Calculated properties

r²SCAN+rVV10 gives hexagonal diindium selenide (space group P6$_{3}$/mmc) a d$_{NN}$(In–Se) of 2.96 angstrom.
r²SCAN predicts that orthorhombic Mg4 Y1 Zn2 (space group Cmmm) has a closest Zn–Zn contact distance of 2.41 angstrom, a d$_{NN}$(Mg–Zn) of 2.74 angstrom and a d$_{NN}$(Y–Zn) of 3.20 angstrom.
r²SCAN predicts that tetragonal Cr1 Mg1 Pd14 (space group P4/mmm) has a d$_{NN}$(Cr–Pd) of 2.74 angstrom, a closest Pd–Pd contact distance of 2.74 angstrom and a d$_{NN}$(Mg–Pd) of 2.75 angstrom.
r²SCAN gives Y2PtCu (space group Pmc21) a d$_{NN}$(Pt–Cu) of 2.72 angstrom, a d$_{NN}$(Y–Pt) of 2.91 angstrom and a d$_{NN}$(Y–Cu) of 2.93 angstrom.
r²SCAN+rVV10 predicts that monoclinic C$_{12}$H$_{18}$CuN$_{4}$O$_{4}$ (space group P2$_{1}$) has a d$_{NN}$(N–Cu) of 1.93 angstrom.
r²SCAN gives tetragonal N5 Nd2 P1 Th1 (space group I4/mcm) a d$_{NN}$(P–N) of 1.64 angstrom, a d$_{NN}$(Nd–N) of 2.46 angstrom and a d$_{NN}$(Th–N) of 2.71 angstrom.
r²SCAN+rVV10 gives rhombohedral In1 Na3 Pu3 Se8 (space group R$\bar{3}$m) a d$_{NN}$(In–Se) of 2.80 angstrom, a d$_{NN}$(Pu–Se) of 2.88 angstrom and a d$_{NN}$(Na–Se) of 2.99 angstrom.
r²SCAN predicts that Sr2AuN (space group R3m) has a d$_{NN}$(Sr–N) of 2.61 angstrom and a d$_{NN}$(Sr–Au) of 3.25 angstrom.
r²SCAN+rVV10 gives orthorhombic Ba1 Cd1 K2 P2 (space group Pmc2$_{1}$) a d$_{NN}$(Cd–P) of 2.73 angstrom, a d$_{NN}$(K–P) of 3.11 angstrom and a d$_{NN}$(Ba–P) of 3.17 angstrom.
r²SCAN+rVV10 gives monoclinic C$_{8}$H$_{7}$BrClNO (space group P2$_{1}$/c) a d$_{NN}$(H–N) of 1.02 angstrom, a d$_{NN}$(C–H) of 1.08 angstrom, a d$_{NN}$(C–O) of 1.23 angstrom, a closest C–C contact distance of 1.39 angstrom, a d$_{NN}$(C–Cl) of 1.73 angstrom and a d$_{NN}$(C–Br) of 1.95 angstrom.
r²SCAN gives rhombohedral Hf2 Ir3 Y2 (space group R$\bar{3}$m) a d$_{NN}$(Hf–Ir) of 2.76 angstrom and a d$_{NN}$(Y–Ir) of 2.92 angstrom.
r²SCAN+rVV10 predicts that monoclinic C$_{12}$H$_{8}$Br$_{2}$N$_{2}$O$_{2}$Ru (space group Pc) has a d$_{NN}$(H–C) of 1.08 angstrom, a d$_{NN}$(C–O) of 1.15 angstrom, a d$_{NN}$(N–C) of 1.34 angstrom, a d$_{NN}$(Ru–C) of 1.86 angstrom and a d$_{NN}$(Ru–Br) of 2.54 angstrom.
r²SCAN gives tetragonal Co1 Zn3 Zr4 (space group P4/mmm) a d$_{NN}$(Zr–Co) of 2.80 angstrom and a d$_{NN}$(Zr–Zn) of 2.87 angstrom.
r²SCAN+rVV10 predicts that C2H8Cl2CoN4S2 (space group Cc) has a d$_{NN}$(N–H) of 1.01 angstrom, a d$_{NN}$(C–N) of 1.32 angstrom, a d$_{NN}$(C–S) of 1.72 angstrom and a d$_{NN}$(Co–Cl) of 2.25 angstrom.
r²SCAN predicts that Ag2Ga7 (space group P-31m) has a closest Ga–Ga contact distance of 2.76 angstrom and a d$_{NN}$(Ag–Ga) of 2.80 angstrom.
r²SCAN predicts that monoclinic Fe3 Ge4 (space group C2/m) has a d$_{NN}$(Fe–Ge) of 2.40 angstrom and a closest Fe–Fe contact distance of 2.41 angstrom.
r²SCAN+rVV10 predicts that monoclinic C$_{6}$H$_{4}$BClF$_{3}$NO$_{2}$ (space group C2/c) has a d$_{NN}$(C–Cl) of 1.73 angstrom.
r²SCAN+U predicts that monoclinic Co1 Cs1 O8 Re2 (space group C2/m) has a d$_{NN}$(Re–O) of 1.73 angstrom, a d$_{NN}$(Co–O) of 2.02 angstrom and a d$_{NN}$(Cs–O) of 3.16 angstrom.
r²SCAN gives Sc3Hf2In3 (space group Immm) a d$_{NN}$(Hf–In) of 3.03 angstrom and a d$_{NN}$(Sc–In) of 3.05 angstrom.
r²SCAN predicts that orthorhombic Hf1 P5 Sc4 (space group Immm) has a d$_{NN}$(Hf–P) of 2.63 angstrom and a d$_{NN}$(Sc–P) of 2.64 angstrom.
r²SCAN+rVV10 predicts that monoclinic Hf1 S1 Se2 (space group P2$_{1}$/m) has a closest Se–Se contact distance of 2.35 angstrom and a d$_{NN}$(Hf–S) of 2.58 angstrom.
r²SCAN+rVV10 predicts that triclinic C$_{16}$H$_{20}$Cu$_{2}$MgN$_{2}$O$_{22}$ (space group P$\bar{1}$) has a d$_{NN}$(H–O) of 0.97 angstrom, a d$_{NN}$(H–C) of 1.08 angstrom, a d$_{NN}$(N–O) of 1.23 angstrom, a d$_{NN}$(C–O) of 1.25 angstrom, a closest C–C contact distance of 1.38 angstrom and a d$_{NN}$(Cu–O) of 1.88 angstrom.
r²SCAN+rVV10 gives monoclinic As2 Bi1 La4 Se1 (space group P2/m) a d$_{NN}$(La–As) of 3.05 angstrom, a d$_{NN}$(La–Se) of 3.17 angstrom and a d$_{NN}$(La–Bi) of 3.22 angstrom.
r²SCAN+U gives Fe(VO)2(PO4)2 (space group P21/c) a d$_{NN}$(P–O) of 1.52 angstrom, a d$_{NN}$(V–O) of 1.65 angstrom and a d$_{NN}$(Fe–O) of 2.08 angstrom.
r²SCAN predicts that monoclinic Ca2 Ga1 N1 (space group P2$_{1}$/m) has a d$_{NN}$(Ca–N) of 2.39 angstrom and a closest Ga–Ga contact distance of 2.51 angstrom.
r²SCAN+U gives monoclinic As2 Cr1 Cs1 O7 (space group P2$_{1}$/c) a d$_{NN}$(As–O) of 1.64 angstrom, a d$_{NN}$(Cr–O) of 1.95 angstrom and a d$_{NN}$(Cs–O) of 2.96 angstrom.
r²SCAN+rVV10 predicts that triclinic C$_{15}$H$_{14}$N$_{2}$O$_{2}$S (space group P$\bar{1}$) has a d$_{NN}$(H–N) of 1.02 angstrom, a d$_{NN}$(C–H) of 1.08 angstrom, a d$_{NN}$(C–O) of 1.23 angstrom, a d$_{NN}$(C–N) of 1.33 angstrom, a closest C–C contact distance of 1.38 angstrom and a d$_{NN}$(C–S) of 1.68 angstrom.
r²SCAN+U predicts that monoclinic Ba1 Ca1 F7 Ti1 (space group P2$_{1}$/c) has a d$_{NN}$(Ti–F) of 1.90 angstrom, a d$_{NN}$(Ca–F) of 2.22 angstrom and a d$_{NN}$(Ba–F) of 2.60 angstrom.
r²SCAN gives orthorhombic Al1 Ca1 Na1 O7 Si2 (space group Cmm2) a d$_{NN}$(Si–O) of 1.58 angstrom, a d$_{NN}$(Al–O) of 1.75 angstrom, a d$_{NN}$(Ca–O) of 2.34 angstrom and a d$_{NN}$(Na–O) of 2.48 angstrom.
r²SCAN predicts that monoclinic Na3 O6 Tm2 Y1 (space group C2/m) has a d$_{NN}$(Tm–O) of 2.24 angstrom, a d$_{NN}$(Y–O) of 2.28 angstrom and a d$_{NN}$(Na–O) of 2.47 angstrom.
r²SCAN gives orthorhombic Al1 Ca2 Ge1 (space group Amm2) a d$_{NN}$(Al–Ge) of 2.58 angstrom, a d$_{NN}$(Ca–Ge) of 3.16 angstrom and a d$_{NN}$(Ca–Al) of 3.20 angstrom.
r²SCAN+U gives Na2NpGeO6 (space group P42/m) a d$_{NN}$(Ge–O) of 1.76 angstrom, a d$_{NN}$(Np–O) of 1.80 angstrom and a d$_{NN}$(Na–O) of 2.13 angstrom.